DFT results

Calculations on the reaction O-SiH(NMe2)2* + tBuOH → O-SiH(NMe2)(OtBu)* + HNMe2 (co-reactant's ligand exchange; following O-H* + SiH(NMe2)3 → O-SiH(NMe2)2* + HNMe2; the grafted Si is bonded to one O of the surface) on α-cristobalite SiO$_{2}$(101) slab with 4.9 single Si–OH groups per square nanometer of surface (simulation box cross-sectional area: 1.63 nm2) with HSE06-D3(BJ)//r²SCAN+rVV10 with a ωB97M-V cluster correction (remark: r2SCAN+rVV10 missed its lab check on barriers; a higher saddle may lie on the way) yield an activation energy from the adsorbed state of 1.29 eV, a ΔE$_{TS}$ (vs. separated reactants) of 0.41 eV, a transition-state energy relative to the adsorbed products of 1.24 eV and an overall energy barrier including desorption (largest rise from any state to a subsequent one) of 1.29 eV.
With rev-vdW-DF2//r²SCAN+rVV10, we obtain for the etch step (*Ge)2Ge(OH)2 + H2O(g) + H2O(g) → (*Ge)Ge(OH)3 + *GeH + H2O(g) (H2O breaking the Ge-Ge back bond, with a second H2O as the proton's relay; once the site has reacted with 1 H2O) on Ge(100)(2×1) with two H atoms per dimer (one on each Ge) (simulation box with 1.28 nm² in-plane area) (remark: r2SCAN+rVV10 missed its lab check on barriers) an activation energy from the adsorbed state of 2.17 eV, a ΔE$_{TS}$ vs. isolated reactants of 1.16 eV and a transition-state energy relative to the adsorbed products of 1.19 eV.
Calculations on the reaction N-H* + Ta(NtBu)(NEt2)3 → N-Ta(NHtBu)(NEt2)3* (addition across a double bond) on β-Si$_{3}$N$_{4}$(0001) terminated with 6.0 NH$_{2}$ and 6.0 NH groups per nm² (simulation box cross-sectional area: 1.50 nm2) with r²SCAN+rVV10 (remark: not checked against measurements) yield an activation energy from the adsorbed state of 1.70 eV, a ΔE$_{TS}$ (vs. separated reactants) of 0.68 eV, a reverse barrier of 0.39 eV and an overall energy barrier (largest rise from any state to a subsequent one) of 1.70 eV.
With HSE06-D3(BJ)//r²SCAN+rVV10, we obtain for the etch step (*Si)(*SiH)2Si• + CF4(g) → (*Si)(*SiH)2SiF + CF3(g) (the dangling bond taking F from CF4) on (110)-oriented silicon in which every top surface atom carries one H atom (simulation box with 1.25 nm² in-plane area) (remark: this method missed its lab check on barriers; semilocal DFT tends to lower or remove radicals' barriers) an activation energy from the adsorbed state of 1.57 eV, a ΔE$_{TS}$ vs. isolated reactants of 1.45 eV, a transition-state energy relative to the adsorbed products of 1.72 eV and an overall energy barrier (largest increase from any state to a subsequent one, including desorption) of 1.57 eV.
With ωB97M-V//r²SCAN+rVV10, we obtain for the reaction H2S(g) → SH* + H* (dissociative adsorption; SH goes to the In atom and H to the Sb atom) at two bonded surface atoms (bare In and bare Sb) on clean InSb(110) (1.80 nm² cell) (remark: r2SCAN+rVV10 missed its lab check on barriers) an activation energy from the adsorbed state of 1.33 eV, an energy of the transition state above the separated reactants of 0.66 eV and a reverse barrier of 1.00 eV.